ferroelectric orthorhombic HfO₂, substitutional In on the Hf site / HSE06 (remark: the host may rearrange around In_Hf(+1)) / total spin moment for q = +1 2 μ_B
cubic Y2O3 [Ia-3], N on O's site next to interstitial H / HSE06 (remark: the host may rearrange around N_O–H_i(+5); N_O–H_i(+5) may not be converged) / total spin moment for q = +5 1 μ_B
monoclinic ZrO₂, O vacancy defect / HSE06 / total spin moment for q = +2 0 μ_B / total spin moment for q = +1 1 μ_B / total spin moment for q = 0 0 μ_B / total spin moment for q = -1 1 μ_B
diamond cubic Si [Fd3̄m, cubic], Zn substitutional paired with an interstitial Fe atom / HSE06 / total spin moment for q = 0 4 μ_B / total spin moment for q = -1 3 μ_B
Cu₂O [Pn3̄m, cubic], interstitial H atom / HSE06 / total spin moment for q = +1 0 μ_B / total spin moment for q = 0 1 μ_B
cubic ZnS, substitutional Na on the Zn site paired with an interstitial H atom / HSE06 / total spin moment for q = 0 0 μ_B / total spin moment for q = -2 0 μ_B
wurtzite GaN [P63mc], Zn on Ga's site next to interstitial H / HSE06 / total spin moment for q = 0 0 μ_B
low quartz (SiO₂), substitutional Hf on the Si site paired with substitutional Zr on the Si site / HSE06 / total spin moment for q = +1 1 μ_B / total spin moment for q = 0 0 μ_B / total spin moment for q = -1 1 μ_B